formula  symmetry  case  theory  remark  result
GaAlSe3  -  neutral Al antisite on the Ga site (Al_Ga) in a sheet, 30-atom cell  HSE  doubtful  electron affinity 4.25 eV
La4InCl5  P-1, triclinic  Se replacing Cl (Se_Cl) (site 2 of 3), 1 in 20  HSE  -  density of states within about 0.4 eV of the Fermi level 0.311 states/eV per atom
(1 1 0) V2CoPd surface  P4/mmm, tetragonal  5.5 Å film  GGA-PBEsol  -  density of states within about 0.2 eV of the Fermi level 1.117 states/eV per atom
YPdZn4  F-43m, cubic  Zr replacing Y (Zr_Y), 1 in 4  HSE  -  substitution energy 0.78 eV